First-principles data

## tetragonal IrGe2 (I4/mcm, no. 140)
DFT (r2SCAN) results
density: 11.77 g/cm³
mean distance to the nearest neighbour: 2.539 Å
lattice constant a: 5.862 Å
lattice constant c: 5.543 Å
shortest distance from Ir to another atom: 2.626 Å

## tetragonal Ta2Al (I4/mmm, no. 139)
DFT (r2SCAN) results
density: 12.44 g/cm³
mean distance to the nearest neighbour: 2.827 Å
lattice constant a: 3.421 Å
lattice constant c: 8.870 Å
mean distance from the Ta site to its 14 nearest neighbours: 3.018 Å
measured: Ta2Al (P42/mnm): density 12.774 g/cm³ (X-ray)

## chalcopyrite silver gallium telluride
DFT (r2SCAN) results
density: 5.859 g/cm³
mean distance to the nearest neighbour: 2.679 Å
lattice constant a: 6.357 Å
lattice constant c: 12.14 Å
mean distance from Ag to its 4 nearest neighbours: 2.783 Å
measured: density 6.08 g/cm³ (chalcopyrite, 298 K), a = 6.301, c = 11.96 Å (chalcopyrite, 298 K)

## cubic Mg4ScAg3 (Im-3m, no. 229)
DFT (r2SCAN) results
density: 4.984 g/cm³
mean distance to the nearest neighbour: 2.932 Å
lattice constant a: 6.771 Å
mean distance from Sc to its 8 nearest neighbours: 2.932 Å
mean distance from Ag to its 8 nearest neighbours: 2.932 Å

## tetragonal bismuth niobate (I41/a, no. 88)
hybrid DFT (HSE06) results
density: 7.583 g/cm³
mean distance to the nearest neighbour: 1.955 Å
lattice constant a: 5.312 Å
lattice constant c: 11.36 Å
mean distance from the Bi site to its 8 nearest neighbours: 2.448 Å
measured: BiNbO4 (phase not stated): density 7.297 g/cm³ (from XRD lattice parameters)

## monoclinic Sc4AsSbPBi (P2/m, no. 10)
DFT (r2SCAN) results
density: 5.553 g/cm³
mean distance to the nearest neighbour: 2.824 Å
lattice constant a: 6.969 Å
lattice constant b: 4.022 Å
lattice constant c: 6.979 Å
β of the conventional cell: 109.5 °

## SrCu2Al3 (P6/mmm)
DFT (r2SCAN) results
density: 4.569 g/cm³
mean distance to the nearest neighbour: 2.690 Å
lattice constant a: 5.500 Å
lattice constant c: 4.101 Å
mean distance from the Cu site to its 6 nearest neighbours: 2.593 Å

## trigonal Pb2GeSSe5 (P3m1, no. 156)
r²SCAN+rVV10 results
density: 7.081 g/cm³
mean distance to the nearest neighbour: 2.773 Å
lattice constant a: 3.945 Å
lattice constant c: 15.90 Å
mean distance from the Pb site to its 6 nearest neighbours: 2.855 Å

## rhombohedral RbCd4P2Sb (R-3m, no. 166)
DFT (r2SCAN) results
density: 5.417 g/cm³
mean distance to the nearest neighbour: 2.752 Å
lattice constant a: 4.479 Å
lattice constant c: 38.04 Å
mean distance from the Sb site to its 6 nearest neighbours: 2.918 Å

## tetragonal Mo2NbRu2Cu (P4mm, no. 99)
DFT (PBEsol) results
density: 10.56 g/cm³
mean distance to the nearest neighbour: 2.695 Å
lattice constant a: 2.750 Å
lattice constant c: 11.45 Å
mean distance from the Mo site to its first shell of neighbours: 2.808 Å

## tetragonal ordered Cd0.25Hg0.25Zn0.5Se (P-42m, no. 111)
hybrid DFT (HSE06) results
density: 6.056 g/cm³
mean distance to the nearest neighbour: 2.529 Å
lattice constant a: 5.902 Å
lattice constant c: 5.981 Å
mean distance from the Se site to its 4 nearest neighbours: 2.569 Å

## orthorhombic BaSr3SbBr5 (Imm2, no. 44)
DFT (r2SCAN) results
density: 4.056 g/cm³
mean distance to the nearest neighbour: 3.157 Å
lattice constant a: 4.783 Å
lattice constant b: 8.676 Å
lattice constant c: 18.18 Å
mean distance from Sr to its 6 nearest neighbours: 3.202 Å

## trigonal Ta4TiCN4 (P3m1, no. 156)
DFT (r2SCAN) results
density: 12.98 g/cm³
mean distance to the nearest neighbour: 2.201 Å
lattice constant a: 2.953 Å
lattice constant c: 14.23 Å
mean distance from the Ti site to its 6 nearest neighbours: 2.211 Å

## monoclinic ordered AlSiAs0.5P0.5 (Cm, no. 8)
DFT (r2SCAN) results
density: 2.809 g/cm³
mean distance to the nearest neighbour: 2.367 Å
lattice constant a: 20.45 Å
lattice constant b: 3.911 Å
lattice constant c: 6.767 Å
β of the conventional cell: 109.3 °

## trigonal Mn9CoPt2 (P-3m1, no. 164)
DFT (PBEsol) results
remark: not the ground state
density: 11.63 g/cm³
mean distance to the nearest neighbour: 2.408 Å
lattice constant a: 5.045 Å
lattice constant c: 6.114 Å
mean distance from Co to its 12 nearest neighbours: 2.470 Å
mean distance from Pt to its 12 nearest neighbours: 2.538 Å

## monoclinic BeCd3Se2Te2 (C2, no. 5)
DFT (PBEsol) results
density: 5.725 g/cm³
mean distance to the nearest neighbour: 2.445 Å
lattice constant a: 13.34 Å
lattice constant b: 6.066 Å
lattice constant c: 6.047 Å
β of the conventional cell: 115.8 °